Crystal, Symmetry, Functional, Electronic density of states near the Fermi level (within about 0.2 eV) [states/eV per atom], Spin polarisation in the vicinity of the Fermi level [%]
NiCo, Pm-3m, GW (G0W0@PBEsol), 2.086, -82.21